Calculated properties

Q: What does r2SCAN give for Ir6Ru2V in C2/m, #12?
A: The resistivity times mean free path along worst axis is 8.65 ×10⁻¹⁶ Ω m².

Q: What does r2SCAN+rVV10 give for C4H7NO5 in P2_12_12_1, #19?
A: The field gradient Vzz (N) is -5.63 ×10²¹ V/m², the field gradient's asymmetry (N) is 0.24, the quadrupole coupling size (N) is 2.78 MHz and the highest NQR line (N) is 2.25 MHz.

Task: estimate the r2SCAN result for BCCoSc in P4/nmm, #129.
Answer: quadrupole coupling size (Co) 16.1 MHz, highest NQR line (Co) 3.45 MHz, field gradient Vzz (B) -1.83 ×10²¹ V/m², field gradient's asymmetry (B) 0.00, quadrupole coupling size (B) 1.79 MHz and highest NQR line (B) 0.896 MHz

Q: What does r2SCAN give for AgPt2Se4 in Fd-3m, #227 (remark: metallic, and in good metals electrons carry most of the heat)?
A: The bulk over shear modulus is 5.21, the longitudinal sound speed is 3.45 km/s, the transverse sound speed is 1.35 km/s, the mean sound speed is 1.53 km/s, the Debye temperature is 162 K and the minimum lattice thermal conductivity is 0.43 W/(m K).

Q: What does r2SCAN+rVV10 give for SbSe3Si in R-3, #148?
A: The elastic constant (C15) is 5.2 GPa.

Q: What does r2SCAN give for IrPt6Rh2 in P-1, #2?
A: The sizes of spin moments (with spin-orbit coupling, Rh) is 0.78 μB, the sizes of spin moments (with spin-orbit coupling, Ir) is 0.43 μB, the sizes of spin moments (with spin-orbit coupling, Pt) is 0.27 μB and the net spin moment (with spin-orbit coupling) is 3.49 μB per formula unit.

Task: estimate the r2SCAN+rVV10 result for Br3NbO in P-42_1m, #113.
Answer: formation energy -1.6 eV per atom
Experimentally, Br3NbO (phase not stated) has a formation enthalpy of -178.6 kcal/mol, or -1.549 eV/atom (298 K).

Q: What does r2SCAN give for Bi2O7Ti2 in C2/m, #12?
A: The calculated least direct gap slope with log volume is -1.42 eV and the hydrostatic bulk modulus is 30.6 GPa.

Task: estimate the r2SCAN result for Ni4ScSn in F-43m, #216.
Answer: absorption of a small sphere in water (400 to 700 nm) 13 μm²/μm³ and absorption of a small sphere in water (700 to 1350 nm) 5.9 μm²/μm³

Q: What does r2SCAN give for GaHf4S8 in F-43m?
A: The volume is 22 Å³ per atom.

Q: What does r2SCAN+rVV10 give for La8Ge3Te4S in R-3m?
A: The mean Bader charge (La) is 1.57 e, the mean Bader charge (Ge) is -1.90 e, the mean Bader charge (Te) is -1.33 e and the mean Bader charge (S) is -1.49 e.

Q: What does r2SCAN give for Au2In4Y in P2_1/m, #11?
A: The states at Fermi level with spin-orbit coupling is 0.28 per eV per atom.

Q: What does r2SCAN give for TaNbFe in Ima2?
A: The states at the Fermi level is 0.81 per eV per atom.

Task: estimate the r2SCAN result for Al4BaGa2 in Cmmm, #65.
Answer: quadrupole coupling size (Ga) 20.9 MHz and highest NQR line (Ga) 10.4 MHz

Q: What does r2SCAN+U+rVV10 give for Br8Ca2MnNa in P2/m, #10?
A: The nearest neighbours (Mn–Br) is 2.50 Å, the nearest neighbours (Ca–Br) is 2.84 Å and the nearest neighbours (Na–Br) is 2.88 Å.

Q: What does r2SCAN give for Rh3ScZr2 in P4/mmm, #123?
A: The interband ε2 (0.5 eV) is 69, the interband ε2 (0.75 eV) is 32, the interband ε2 (1 eV) is 20, the interband ε2 (1.25 eV) is 16, the interband ε2 (1.5 eV) is 15 and the interband ε2 (2 eV) is 11.